aqueous [Hg(C2H7NO)(H2O)3]²⁺, roughly trigonal bipyramidal, singlet, ligand bound by 1 alcohol OH and 1 amine N, protonated at coordinated alcohol O; ligand, in any protonation state: ethanolamine by B3LYP-D4/C-PCM with 12 explicit outer waters -> mean length of the Hg–N bonds to the ligand's amine donors 2.138 Å, mean bond length from Hg to the ligand's alcohol OH 2.788 Å, ⟨r(Hg–OH2)⟩ 2.423 Å, H-bond count with outer waters (solute as donor) 9, total number of HBs accepted from the outer solvating waters 3